Computed values

1. the reaction COH* → OH* + C* on Ni/Si-terminated NiSi(111): harmonic transition-state theory on r2SCAN+rVV10//rev-vdW-DF2 (remark: the same calculation in rev-vdW-DF2 missed its lab check on barriers; the surface itself rearranges) common logarithm of the rate constant of the back reaction in s⁻¹ per site, at 300 °C and unit coverages -5.5
2. CH3NCH2_ads → CH2NCH2_ads + H_ads on silicon-terminated tetragonal WSi2(112): harmonic transition-state theory on optB88-vdW//rev-vdW-DF2 (remark: the same calculation in rev-vdW-DF2 missed its lab check on barriers) common logarithm of the rate constant of the back reaction in s⁻¹ per site, at 300 °C and unit coverages 2.5, common logarithm of the reaction probability per molecule striking the surface from the gas at 300 °C 0.0